RbCuTe (P6̄m2) by GW (G0W0 from PBEsol) → calculated smallest valence-to-conduction band gap at the same k-point 1.351 eV
Al₄N₃P (Pm), +3% biaxial strain in the (001) plane, other dimensions held by HISS → min. optical phonon freq. at Γ (imag. as negative) 182.8 cm⁻¹
Mg₂PdGa₃ (Pmm2) by DFT-r2SCAN → formation energy per atom -0.34 eV per atom
LaHfCu₂ (P4/mmm), on the lattice of LaHfRh2 by DFT-r2SCAN → electronic DOS in a window of about ±0.2 eV centered on the Fermi energy 0.939 states/eV per atom, mean Fermi velocity ⟨vF⟩ 3.941 10⁵ m/s, directionally averaged bare plasma frequency 5.261 eV, Drude ħω_p (ab-plane component) 5.431 eV, Drude plasma frequency for light polarized along c 4.903 eV, direction-averaged ρλ 9.695 10⁻¹⁶ Ω m²
Cs4BeBi2 (R-3m) by DFT-PBEsol → atomic volume 50.3 Å3/atom
HgBeS2 (Cm) by DFT-r2SCAN (remark: without LO-TO splitting) → top zone-centre optical mode 548 cm⁻¹
B₂NP (I4̄2d), +1% uniaxial strain along [100] by r2SCAN-L → calculated energy band gap 2.55 eV
layered LiMoO₂ (R3̄m), at 6 GPa by vdW-DF3-opt1 → calculated energy band gap 0.00 eV
Fr2CaTe2 (Ibam) by PET-MAD-S 1.6 (machine-learned potential) → G_Hill 4.89 GPa, polycrystalline Young's modulus (Hill) 13.09 GPa, Poisson's ratio (Hill) 0.337, longitudinal sound velocity vl (polycrystalline) 2.033 km/s, polycrystalline transverse sound velocity 1.007 km/s, elastic Debye temperature θD 90.73 K
ordered BaLaAgSe₀.₅S₂.₅ (Cm) by TM → calculated energy band gap 1.27 eV
Ti₆Si₂As (P6̄2m) by DFT-PBEsol (remark: without LO-TO splitting) → top zone-centre optical mode 403 cm⁻¹
KSi (potassium monosilicide) (P3m1) by HSE06+D3(BJ) → electronic DOS in a window of about ±0.2 eV centered on the Fermi energy 0.256 states/eV per atom, mean Fermi velocity ⟨vF⟩ 3.968 10⁵ m/s
ordered Mn₂FeGe₀.₅Si₀.₅ (P4̄m2), at 4 GPa by DFT-r2SCAN (remark: doubtful) → min. optical phonon freq. at Γ (imag. as negative) 137.7 cm⁻¹
ZnHfN₂ (P3m1), at 15 GPa by AM05 → calculated smallest valence-to-conduction band gap at the same k-point 2.931 eV
AgPdH3 (P63/mmc) by DFT-HSE06 → atomic volume 10.0 Å3/atom
ordered Sn₀.₂₅Ge₀.₇₅S (Pm), -2.4% biaxial strain in the (001) plane by r2SCAN+rVV10 → total energy per atom referenced to zero strain 8.278 meV/atom, mean in-plane normal stress in the tension-positive convention -2.645 GPa
RbMgBi (P4/nmm), -0.75% biaxial strain in the (110) plane by PET-OMat-S (machine-learned potential) → total energy per atom referenced to zero strain 0.470 meV/atom, mean in-plane normal stress in the tension-positive convention -0.281 GPa
ordered Sr₀.₅Ca₀.₅I₂ (Cmmm) by DFT-r2SCAN → static relative permittivity 7.0
BaAgInSn₂ (Imm2) by DFT-PBEsol → atomic volume 27.7 Å3/atom
RuSn2 (I4/mcm) by DFT-HSE06 → electronic DOS in a window of about ±0.4 eV centered on the Fermi energy 0.434 states/eV per atom
Ca2IrH5 (I4mm) by DFT-r2SCAN → effective mass of electrons 0.60 mₑ
In4GaSb5 (Imm2) by DFT-PBEsol → min. optical phonon freq. at Γ (imag. as negative) 34.92 cm⁻¹
LaSc3S4 (Pm-3m), +1.5% biaxial strain in the (001) plane by DFT-r2SCAN → min. optical phonon freq. at Γ (imag. as negative) 90.63 cm⁻¹
ordered InAs₀.₂₅Sb₀.₇₅ (Pmm2), -2% biaxial strain in the (001) plane by DFT-PBEsol → min. optical phonon freq. at Γ (imag. as negative) 33.24 cm⁻¹
FrLuTe₂ (P6₃/mmc) by DFT-HSE06 → calculated energy band gap 2.04 eV
LaNbAl₄ (F4̄3m) by DFT-HSE06 → longitudinal sound velocity vl (polycrystalline) 5.537 km/s, polycrystalline transverse sound velocity 2.787 km/s, elastic Debye temperature θD 348.1 K
MgPt2In (I4/mmm), +3% biaxial strain in the (001) plane, other dimensions held by r2SCAN-L → electronic DOS in a window of about ±0.2 eV centered on the Fermi energy 0.443 states/eV per atom, mean Fermi velocity ⟨vF⟩ 6.788 10⁵ m/s, total energy per atom referenced to zero strain 26.13 meV/atom, mean in-plane normal stress in the tension-positive convention 7.454 GPa
Ti₂InSi (P4/mmm) by PET-OMat-S (machine-learned potential) (remark: without LO-TO splitting) → top zone-centre optical mode 355 cm⁻¹
ordered Sn₀.₂₅Ge₀.₁₂₅Si₀.₆₂₅ (P3m1) by r2SCAN-L → atomic volume 23.9 Å3/atom
SnSe (stannous selenide) (I4/m) by DFT-PBEsol → crystallographic density Dx 5.181 g/cm3, avg. NN distance rNN 2.707 Å, a 11.40 Å, unit-cell parameter c 3.900 Å, average bond length from Se to its 4 closest atoms 2.841 Å; vs experimental value: SnSe (orthorhombic, Pnma): density = 6.18 g/cm³
MgLa₃O (Pm3̄m) by DFT-r2SCAN → atomic volume 26.8 Å3/atom
TaAsO₅ (P4/nmm) by DFT-r2SCAN → atomic volume 12.8 Å3/atom